Computed values

- amorphous SiO2 with 4.1×10¹⁴ OH/cm², H2 adsorbed on a full inhibitor layer of pivalic acid (bound by tBuCOOH + OH* → C5H9O2* + H2O; 2.8 per nm²), cell footprint 1.45 nm²: transition-state theory on optB88-vdW//r2SCAN+rVV10 (remark: r2SCAN+rVV10 missed its lab check on layers' densities and losses; one patch of a glass that a learned potential made; the slab has a lower form) Arrhenius parameter E_a of molecular desorption at 250 °C 0.09 eV, log10 of the rate coefficient for molecular desorption in s⁻¹ at 150 °C 11.6, log10 of the rate coefficient for molecular desorption in s⁻¹ at 250 °C 11.8, log10 of the rate coefficient for molecular desorption in s⁻¹ at 350 °C 11.9, log10 of the rate coefficient for molecular desorption in s⁻¹ at 450 °C 12.0